Calculated properties

formula & symmetry & experiment & method & remark & result \\
\hline
CdTe(110) (F$\bar{4}$3m)/KNdTe$_2$(10$\bar{1}$4) (R$\bar{3}$m) & - & - & r²SCAN+rVV10 & - & work of separation 0.415 J m-2; shortest interfacial contact distance 2.92 Å; interface dipole 0.786 eV \\
LaYScAlO$_6$ & No. 4 & - & r²SCAN & - & area of the smallest cell lattice-matched to silicon (001) to within 2% 30 Å²; misfit strain for the best simple lattice match to Si(001) 1.0 % \\
P42/mnm ZnF2(110) on P42/mnm MgSb2O6(001), fit 3 & - & - & r²SCAN+rVV10 with HSE06 band edges & - & hole barrier from ZnF$_2$ into MgSb$_2$O$_6$ -0.781 eV; electron barrier from MgSb$_2$O$_6$ into ZnF$_2$ 2.10 eV \\
LuPd(110) (Pm$\bar{3}$m)/Cd(10$\bar{1}$0) (P6$_3$/mmc) & - & - & r²SCAN+rVV10 & - & work of separation 1.96 J m-2; shortest interfacial contact distance 2.76 Å; work function difference (LuPd minus Cd) -0.400 eV \\
GaAs0.5625Sb0.4375/AlAs0.5625Sb0.4375 on InP(001) & - & - & HSE06 with spin–orbit coupling & - & electron barrier from GaAs$_{0.5625}$Sb$_{0.4375}$ into AlAs$_{0.5625}$Sb$_{0.4375}$ 0.377 eV; hole barrier from GaAs$_{0.5625}$Sb$_{0.4375}$ into AlAs$_{0.5625}$Sb$_{0.4375}$ 0.485 eV; calculated bandgap of GaAs$_{0.5625}$Sb$_{0.4375}$ 0.690 eV; calculated bandgap of AlAs$_{0.5625}$Sb$_{0.4375}$ 1.55 eV \\
ZrO$_2$(100) (P4$_2$/nmc) grown on Si(100) (Fd$\bar{3}$m) & - & the interface of Si with ZrO2: valence band offset = 3.1 eV (in size, XPS and AES), conduction band offset = 2 eV (ZrO2's edge is the higher, film, about 1.2 nm SiO2 layer at interface, electron photoinjection) & r²SCAN+rVV10 with HSE06 band edges & - & hole barrier from ZrO$_2$ into Si -3.96 eV; electron barrier from Si into ZrO$_2$ 0.615 eV \\
In$_{0.5}$Al$_{0.5}$As/In$_{0.375}$Al$_{0.625}$As$_{0.875}$Sb$_{0.125}$ grown on InAs(001) & - & - & HSE06 with spin–orbit coupling & - & electron barrier from In$_{0.5}$Al$_{0.5}$As into In$_{0.375}$Al$_{0.625}$As$_{0.875}$Sb$_{0.125}$ 0.133 eV; hole barrier from In$_{0.5}$Al$_{0.5}$As into In$_{0.375}$Al$_{0.625}$As$_{0.875}$Sb$_{0.125}$ -0.127 eV; calculated bandgap of In$_{0.5}$Al$_{0.5}$As 1.03 eV; calculated bandgap of In$_{0.375}$Al$_{0.625}$As$_{0.875}$Sb$_{0.125}$ 1.03 eV \\
ZnS(110) (F$\bar{4}$3m)/Ho$_2$O$_3$(110) (Ia$\bar{3}$) & - & - & r²SCAN+rVV10 & - & work of separation 1.49 J m-2; shortest interfacial contact distance 1.94 Å; interface dipole 2.64 eV \\
PbBrF(001) (P4/nmm) grown on BeTe(110) (F$\bar{4}$3m) & - & - & r²SCAN+rVV10 with HSE06 band edges & - & hole barrier from PbBrF into BeTe -2.17 eV; electron barrier from BeTe into PbBrF -1.29 eV \\
P42/mnm ZnF2(110) on P42/mnm MgF2(110) & - & - & r²SCAN+rVV10 with HSE06 band edges & - & hole barrier from ZnF$_2$ into MgF$_2$ 0.810 eV; electron barrier from MgF$_2$ into ZnF$_2$ -2.67 eV \\
ScPO$_4$(100) (I4$_1$/amd) grown on WSe$_2$(0001) (P6$_3$/mmc) & - & - & r²SCAN+rVV10 with HSE06 band edges & - & hole barrier from ScPO$_4$ into WSe$_2$ -3.88 eV; electron barrier from WSe$_2$ into ScPO$_4$ 1.42 eV \\
Mg$_2$Ge(110) (Fm$\bar{3}$m)/GaSb(110) (F$\bar{4}$3m) & - & - & r²SCAN+rVV10 & - & work of separation 1.44 J m-2; shortest interfacial contact distance 2.53 Å; interface dipole -0.542 eV \\
Si$_{0.125}$Ge$_{0.75}$Sn$_{0.125}$/Si grown on Ge(001) & - & - & HSE06 with spin–orbit coupling & - & electron barrier from Si$_{0.125}$Ge$_{0.75}$Sn$_{0.125}$ into Si -0.754 eV; hole barrier from Si$_{0.125}$Ge$_{0.75}$Sn$_{0.125}$ into Si 0.613 eV; calculated bandgap of Si$_{0.125}$Ge$_{0.75}$Sn$_{0.125}$ 0.609 eV; calculated bandgap of Si 0.469 eV \\
Im-3m Mo(110) on Fm-3m CaF2(110), fit 2 & - & - & r²SCAN+rVV10 with HSE06 band edges & this method failed a lab check: a barrier's change between two metals on one substrate & E$_c$ − E$_F$ at the interface 3.27 eV; E$_F$ − E$_v$ at the interface 6.22 eV \\
Au(111) (Fm$\bar{3}$m)/Na$_3$P(10$\bar{1}$0) (P6$_3$/mmc) & - & - & r²SCAN+rVV10 & - & shortest interfacial contact distance 2.56 Å; interface dipole 2.81 eV \\
TiSi$_2$(111) (Fddd)/Ni$_2$Si(001) (Pnma), fit 3 & - & - & r²SCAN+rVV10 & - & work of separation 3.44 J m-2; shortest interfacial contact distance 2.17 Å; work function difference (TiSi$_2$ minus Ni$_2$Si) 0.00914 eV \\
PbF$_2$(110) (Fm$\bar{3}$m) grown on ZnSnAs$_2$(110) (I$\bar{4}$2d) & - & - & r²SCAN+rVV10 with HSE06 band edges & - & hole barrier from PbF$_2$ into ZnSnAs$_2$ -3.19 eV; electron barrier from ZnSnAs$_2$ into PbF$_2$ 1.59 eV \\
SrSnO$_3$(010) (Pnma) grown on PbZrO$_3$(001) (Pbam) & - & - & r²SCAN+rVV10 with HSE06 band edges & - & hole barrier from SrSnO$_3$ into PbZrO$_3$ -0.996 eV; electron barrier from PbZrO$_3$ into SrSnO$_3$ -0.956 eV \\
In(101) (I4/mmm)/AgScSe$_2$(10$\bar{1}$0) (P$\bar{3}$m1) & - & - & r²SCAN+rVV10 & - & shortest interfacial contact distance 2.77 Å; interface dipole -1.46 eV \\
MgBr$_2$(0001) (P$\bar{3}$m1) grown on Si$_3$N$_4$(0001) (P6$_3$/m) & - & - & r²SCAN+rVV10 with HSE06 band edges & - & hole barrier from MgBr$_2$ into Si$_3$N$_4$ -1.70 eV; electron barrier from Si$_3$N$_4$ into MgBr$_2$ -2.03 eV \\
NaCl(110) (Fm$\bar{3}$m) grown on BeF$_2$(01$\bar{1}$1) (P3$_1$21), fit 2 & - & - & r²SCAN+rVV10 with HSE06 band edges & - & hole barrier from NaCl into BeF$_2$ 3.40 eV; electron barrier from BeF$_2$ into NaCl -0.977 eV \\
CdSe/Zn0.375Mg0.625Te on ZnTe(001) & - & - & HSE06 with spin–orbit coupling & - & electron barrier from CdSe into Zn$_{0.375}$Mg$_{0.625}$Te 1.64 eV; hole barrier from CdSe into Zn$_{0.375}$Mg$_{0.625}$Te -0.490 eV; calculated bandgap of CdSe 1.38 eV; calculated bandgap of Zn$_{0.375}$Mg$_{0.625}$Te 2.53 eV \\
VH$_2$(111) (Fm$\bar{3}$m)/Si(111) (Fd$\bar{3}$m) interface & - & - & r²SCAN+rVV10 with HSE06 band edges & this method failed a lab check: a barrier's change between two metals on one substrate & E$_c$ − E$_F$ at the interface 0.829 eV; E$_F$ − E$_v$ at the interface 0.286 eV \\
barium lanthanum iron oxide (BaLaFe$_2$O$_5$) & No. 123 & - & r²SCAN & - & formation energy -2.51 eV per atom \\